Simulation summary

Q: What does r²SCAN give for the (1 0 3) surface of Ti3ReTc2 in P4/mmm (slab: large)?
A: The adsorption energy of F by r2SCAN is -2.282 eV.

Task: estimate the r²SCAN result for the (10-13) surface of Sc2Zr3N4 in P-3m1.
Answer: adsorption energy of F by r2SCAN -3.23 eV

Q: What does r²SCAN give for the (1 0 0) surface of HfCuAl in Amm2?
A: The adsorption energy of F by r2SCAN is -2.314 eV.

Task: estimate the r²SCAN result for the (1 1 3) surface of NbMn2Ni9 in P4/mmm.
Answer: adsorption energy of F by r2SCAN -1.666 eV

Task: estimate the r²SCAN result for the (111) surface of Ta3Al2C in P4132 (slab: large).
Answer: adsorption energy of F by r2SCAN -2.21 eV

Q: What does r²SCAN give for the (1 1 2) surface of HfAl2Ge in I4/mmm?
A: The adsorption energy of F by r2SCAN is -1.708 eV.

Task: estimate the r²SCAN result for the (001) surface of ScMn2Al5 in I4/mmm.
Answer: adsorption energy of F by r2SCAN -1.955 eV

Q: What does r²SCAN give for TaW4 in I4/m?
A: The adsorption energy of F by r2SCAN is -1.879 eV.

Task: estimate the r²SCAN result for the (0001) surface of Zr4SiC3 in P6_3/mmc (slab: large).
Answer: adsorption energy of F by r2SCAN -3.31 eV

Task: estimate the r²SCAN result for the (011) surface of TaSn2 in Fddd.
Answer: adsorption energy of F by r2SCAN -1.948 eV

Task: estimate the r²SCAN result for the (1 1 4) surface of Mn3Co4Si in I4/mmm.
Answer: adsorption energy of F by r2SCAN -1.402 eV

Task: estimate the r²SCAN result for the (1 0 0) surface of C15 ZrCo2 in Fd-3m.
Answer: adsorption energy of F by r2SCAN -2.337 eV

Task: estimate the r²SCAN result for the (1 1 2) surface of CoIr3 in I4/mmm.
Answer: adsorption energy of F by r2SCAN 0.098 eV

Task: estimate the r²SCAN result for the (1 1 0) surface of MnCo5Al4 in P4/mmm.
Answer: adsorption energy of F by r2SCAN -1.15 eV

Task: estimate the r²SCAN result for the (001) surface of ZrGa in I41/amd.
Answer: adsorption energy of F by r2SCAN -2.369 eV

Task: estimate the r²SCAN result for the (0 0 1) surface of Ta2NbB2 in P4/mbm (slab: large).
Answer: adsorption energy of F by r2SCAN -2.676 eV

Task: estimate the r²SCAN result for the (0 0 1) surface of Zr2Sb in I4/mmm.
Answer: adsorption energy of F by r2SCAN -2.182 eV

Task: estimate the r²SCAN result for the (0 0 1) surface of FeGaAl in P4/nmm (slab: large).
Answer: adsorption energy of F by r2SCAN -1.131 eV

Task: estimate the r²SCAN result for La2Ni3IrSn4 in P4mm (remark: −2.62 eV on another face).
Answer: adsorption energy of F by r2SCAN -1.71 eV

Task: estimate the r²SCAN result for the (2 0 -1) surface of Zr2NiGa3 in Cm.
Answer: adsorption energy of F by r2SCAN -2.206 eV

Task: estimate the r²SCAN result for La2Ni3IrSi4 in P4mm (remark: −1.70 eV on another face).
Answer: adsorption energy of F by r2SCAN -2.219 eV

Q: What does r²SCAN give for the (2 0 -1) surface of Hf2Co3Ni4 in C2/m (slab: large)?
A: The adsorption energy of F by r2SCAN is -2.731 eV.

Q: What does r²SCAN give for the (10-10) surface of Ta4SiC2 in P6_3/mmc?
A: The adsorption energy of F by r2SCAN is -2.14 eV.

Q: What does r²SCAN give for the (0 1 0) surface of Ca2Pt4Al3 in Cmce?
A: The adsorption energy of F by r2SCAN is -2.097 eV.

Q: What does r²SCAN give for the (111) surface of Zr in Fm-3m (slab: large)?
A: The adsorption energy of F by r2SCAN is -3.092 eV.

Task: estimate the r²SCAN result for ThRhAl in P-62m (remark: −2.85 eV on another face).
Answer: adsorption energy of F by r2SCAN -2.512 eV

Task: estimate the r²SCAN result for the (1 1 0) surface of WSi in P2_13 (slab: large).
Answer: adsorption energy of F by r2SCAN -1.364 eV

Task: estimate the r²SCAN result for the (0001) surface of Ta3AlC2 in P63/mmc (slab: large).
Answer: adsorption energy of F by r2SCAN -2.42 eV

Q: What does r²SCAN give for the (3 1 -1) surface of Fe3Pd4 in C2/m?
A: The adsorption energy of F by r2SCAN is -0.978 eV.

Task: estimate the r²SCAN result for the (0001) surface of HfZr3N2 in P-3m1 (slab: large).
Answer: adsorption energy of F by r2SCAN -3.004 eV

Q: What does r²SCAN give for the (1 0 0) surface of Ta4Co4Si7 in I4/mmm?
A: The adsorption energy of F by r2SCAN is -1.374 eV.

Task: estimate the r²SCAN result for the (1 1 1) surface of Mn4Al11 in P-1.
Answer: adsorption energy of F by r2SCAN -2.007 eV